## Co5PdNi2 (R3m)
DFT-PBEsol results
V/N: 11.1 Å³/atom

## MgMn2SnO6 (R3)
DFT-HSE06 results
maximum atom-resolved spin moment: 4.420 Bohr magnetons

## orthorhombic perovskite BaTiO3, under +4.5% shear between [010] and [100]
rigid-ion Morse (force field) results
remark: doubtful
E_strain: 10.59 meV atom⁻¹
shear stress component: 5.883 GPa

## Cr3IrN (Pm-3m)
DFT-PBEsol results
V/N: 10.7 Å³/atom